At the r2SCAN+rVV10 level, a metal-ferroelectric-metal stack of (111)-oriented Pca2_1 Hf0.5Zr0.5O2 and Ir(111) electrodes at zero bias (4 cation planes thick, ordered alloy, fcc Ir strained to fit the film, abrupt single-domain model, polarization counted from cubic fluorite, at the interface that the polarization points toward) (remark: not checked against measurements) shows an areal density of Hf(film)–Ir(electrode) contacts of 13.3 per nm², a min. contact length (film Hf to electrode Ir) of 2.94 Å and an average Hf(film)–Ir(electrode) bond length of 3.28 Å.